Simulation summary

We ran HISS on the (110) surface of SrCaAg (space group C2/m) (12.1 Å film) and found that its mean density of states in a window of roughly ±0.2 eV centred on E_F is 0.657 states/eV per atom.
When a thin (111)-oriented layer of Ti3Te (about 7 Å thick) is calculated with MS1, the mean density of states in a window of roughly ±0.2 eV centred on E_F is 1.387 states/eV per atom.
We ran optPBE-vdW on NiAgCu2Al6 (space group Cm, No. 8) and found that its mean density of states in a window of roughly ±0.2 eV centred on E_F is 0.265 states/eV per atom.
When a (11-20)-oriented Ti3MoC3N surface (space group R3m, No. 160) (7.6 Å film) is calculated with LDA, the mean density of states in a window of roughly ±0.2 eV centred on E_F is 0.416 states/eV per atom.